thermal ALD of TiSi2 on Si/Ti-terminated C54-TiSi2(131) (axes a < b < c) from Ti(C6H6)2, then SiH2I2, doses: 10 Pa for 2 s then 100 Pa for 10 s, with 5 s purges by a mean-field microkinetic model on optB88-vdW//rev-vdW-DF2 (worse than guessing on published processes) (remark: this model missed its lab check; the model has no sink for the precursor's carbon, so any that stays limits growth; saturation is unsure, as dense layers rebuild the surface; no growth of TiSi2, with solid SiC favoured; that may be false, as this functional puts deposition too far uphill) => net per-cycle Si growth at 200 °C 0.013 atoms/nm², net per-cycle Ti growth at 200 °C 0.0062 atoms/nm², net per-cycle Si growth at 300 °C 0.00 atoms/nm², net per-cycle Ti growth at 300 °C 0.00 atoms/nm², net per-cycle Si growth at 400 °C 0.00 atoms/nm², net per-cycle Ti growth at 400 °C 0.00 atoms/nm²